{"compound": "Sr0.5Ca1.5CuO3", "space_group": "Immm", "system": "random alloy", "method": "r2SCAN", "mean nearest-neighbor Sr–O bond distance [Å]": 2.54, "mean nearest-neighbor Ca–O bond distance [Å]": 2.47}
{"compound": "Hf3O3N2", "space_group": "Cmcm", "system": "C on O's site, site 4c at 0 0.75 0.25", "method": "r²SCAN with HSE06 band edges", "remark": "further charges may be stable", "zero-phonon line energy E_ZPL for capture of an electron by the defect with charge +4 [eV]": 2.64, "relaxation energy for electron capture in charge state +4 [eV]": 0.98, "mean phonon energy Eph for capture of an electron by the +4 charge state [meV]": 64, "Huang–Rhys factor (lower bound) for electron capture in the +4 charge state": 15.3, "classical energy barrier to non-radiative electron capture by the defect in charge state +4 [eV]": 0.71, "vertical emission energy for radiative electron capture by the +4 state [eV]": 1.66}
{"compound": "Mg2BrCl3", "space_group": "No. 166", "system": "vacancy on the Br sublattice (V_{Br})", "method": "r²SCAN+rVV10 with HSE06 band edges", "remark": "further charges may be stable", "unpaired-electron count n_unp at a net charge of +1": 0.00, "unpaired-electron count n_unp at a net charge of 0": 1, "unpaired-electron count n_unp at a net charge of -1": 0.00}
{"compound": "Cd2Sn2SbP3", "space_group": "No. 5", "system": "C on the Sb site (C_{Sb})", "method": "HSE06", "acceptor level (0/−) above Ev [eV]": 0.03, "acceptor level (0/−) below Ec [eV]": 0.78}
{"compound": "PaPt5", "space_group": "No. 216", "system": "(100)-oriented surface, outermost layer 2 Pt, subsurface Pa", "method": "r2SCAN", "vacuum work function [eV]": 4.95}
{"compound": "Cu2HfTe2Se", "space_group": "No. 12", "system": "N on the Se site (N_{Se}), in the growth regime where the defect forms most readily", "method": "r²SCAN with HSE06 band edges", "defect formation energy with EF halfway between the VBM and CBM [eV]": 1.38}
{"compound": "Ag2InAlO4", "space_group": "No. 164", "system": "Sr on the Ag site (Sr_{Ag}), in equilibrium with the competing phases the host would decompose into", "method": "r²SCAN with HSE06 band edges", "E_f(q = +1, EF = E_VBM) [eV]": 1.18, "E_f(q = 0, EF = E_VBM) [eV]": 3.17}
{"compound": "Sr2P2Se6", "space_group": "P21/c", "system": "neutral Se vacancy, site 4e at 0.37 0.0 0.77, Se-rich", "method": "r²SCAN+rVV10", "E_f [eV]": 1.21}
{"compound": "CaY2O4", "space_group": "No. 63", "system": "H at an interstitial site (H_{i}), in the growth regime where the defect forms most readily", "method": "r²SCAN with HSE06 band edges", "E_f(q = +1, EF = E_VBM) [eV]": -2.18, "E_f(q = -1, EF = E_VBM) [eV]": 5.55}
{"compound": "YMnAlO5", "space_group": "No. 55", "system": "(100)-oriented surface, outermost layer 2 O, subsurface Y", "method": "r²SCAN+U", "height of occupied surface states above the valence-band maximum (VBM) [eV]": 0.46, "direction-averaged surface stress (tensile positive) [N/m]": -1.6}
{"compound": "BaGe2O5", "space_group": "No. 64", "system": "neutral vacancy on the O sublattice (V_{O}), 8f site at (0, -0.01, 0.24), O-rich conditions", "method": "r2SCAN", "E_f [eV]": 3.15}
{"compound": "wurtzite InN", "space_group": "P63mc", "system": "In on N's site", "method": "r²SCAN with HSE06 band edges", "remark": "further charges may be stable", "transition level (4+/3+) above Ev [eV]": 0.60, "transition level (4+/3+) below Ec [eV]": 0.07, "triple donor level (3+/2+) above Ev [eV]": 0.63, "triple donor level (3+/2+) below Ec [eV]": 0.04, "double donor level (2+/+) above Ev [eV]": 0.66, "double donor level (2+/+) below Ec [eV]": 0.02}
{"compound": "AlB2", "space_group": "No. 191", "system": "(0001)-oriented surface, outermost layer half a plane of Al, subsurface 2 B", "method": "r2SCAN", "direction-averaged surface stress (tensile positive) [N/m]": 1.3}
{"compound": "garnet Y3Al5O12", "space_group": "No. 230", "system": "Mg interstitial migration, q=+2", "method": "r2SCAN", "migration energy (Em) for three-dimensional transport [eV]": 0.94}
{"compound": "Ba3SiO5", "space_group": "No. 140", "system": "(101)-oriented surface, outermost layer half a plane of O, subsurface O and Ba, from the bulk band edges", "method": "HSE06", "electron affinity [eV]": 0.05}
{"compound": "Cr0.5Ti0.5B2", "space_group": "No. 191", "system": "random mixed crystal", "method": "r2SCAN", "average sphere-integrated spin moment magnitude per Cr atom [μB]": 1.87}
{"compound": "Zn2Si2As3P", "space_group": "C2", "system": "O on As's site, site 2a at 0 0.27 0, in the growth that favours it most", "method": "r²SCAN with HSE06 band edges", "E_f(q = +1, EF = E_VBM) [eV]": 1.38, "E_f(q = 0, EF = E_VBM) [eV]": 3.07, "E_f(q = -1, EF = E_VBM) [eV]": 3.73}
{"compound": "BiSbTe3", "space_group": "No. 10", "system": "Sn on the Sb site (Sn_{Sb}), in the growth regime where the defect forms most readily", "method": "r²SCAN+rVV10 with HSE06 band edges", "defect formation energy with EF halfway between the VBM and CBM [eV]": -0.05}
{"compound": "Ca4TiN4", "space_group": "No. 2", "system": "antisite Ca on the Ti sublattice (Ca_{Ti})", "method": "HSE06", "remark": "further charges may be stable", "transition level (2+/−) above Ev [eV]": 1.00, "transition level (2+/−) below Ec [eV]": 1.48, "double acceptor level (−/2−) above Ev [eV]": 1.00, "double acceptor level (−/2−) below Ec [eV]": 1.48}
{"compound": "HfZrO4", "space_group": "No. 65", "system": "(010)-oriented surface, outermost layer O, subsurface HfZrO2, from the bulk band edges", "method": "r2SCAN", "ionisation energy [eV]": 7.74}
{"compound": "MgAl2Se4", "space_group": "No. 166", "system": "native Al interstitial (Al_{i})", "method": "HSE06", "remark": "further charges may be stable", "triple donor level (3+/2+) above Ev [eV]": 0.62, "triple donor level (3+/2+) below Ec [eV]": 1.46, "double donor level (2+/+) above Ev [eV]": 0.68, "double donor level (2+/+) below Ec [eV]": 1.40, "donor level (+/0) above Ev [eV]": 2.04, "donor level (+/0) below Ec [eV]": 0.04}
{"compound": "Be2Sn2AsP3", "space_group": "No. 5", "system": "(11-1)-oriented surface, outermost layer As, subsurface BeSn and, on the other side, outermost layer P, subsurface Sn", "method": "r2SCAN", "average surface formation energy [J/m^2]": 0.94, "E_CBM − ESS (lowest unoccupied surface state) [eV]": 0.44, "mean tensile surface stress τ (in-plane average) [N/m]": 0.5}
{"compound": "anti-bixbyite Mg3N2", "system": "C on the N site (C_{N}), Wyckoff site 8a, x = 0, y = 0, z = 0", "method": "r²SCAN with HSE06 band edges", "double donor level (2+/+) above Ev [eV]": 0.25, "double donor level (2+/+) below Ec [eV]": 2.50, "donor level (+/0) above Ev [eV]": 1.00, "donor level (+/0) below Ec [eV]": 1.75, "acceptor level (0/−) above Ev [eV]": 1.78, "acceptor level (0/−) below Ec [eV]": 0.97}
{"compound": "CaGa2S4", "space_group": "Fddd", "system": "(011) surface, ending in S over 3 S, from the bulk band edges", "method": "r2SCAN", "ionisation energy [eV]": 7.24}